First-principles data

Within DFT-HSE06, a disordered solid solution of (SbxIn1−x)2S3 (x = 0.625) in Pnma (remark: The cell didn't keep the structure that is given, since its atoms moved up to 1.2 Å from their sites, so its values are those of a distorted form) is found to have a calculated E_g (with SOC) of 1.71 eV.